{"formula": "AlAs", "sg": "F-43m", "case": "recoiling Al atom, bonded to 4 As, 144-atom cell at 0 K, kicked along [-1 0.15 0.55], 46° from pointing at a bonded neighbour, on a line that passes 1.1 Å from the As atom 4.6 Å ahead, one trajectory after a recoil of 29.7 eV", "xc": "r2SCAN molecular dynamics", "recoil atom displacement after 3.88 fs [Å]": 0.56, "recoil atom displacement after 5.47 fs [Å]": 0.79, "recoil atom displacement after 7.1 fs [Å]": 1.01, "recoil atom displacement after 11.33 fs [Å]": 1.57, "recoil atom displacement after 16.56 fs [Å]": 2.23, "recoil atom displacement after 24.2 fs [Å]": 3.09}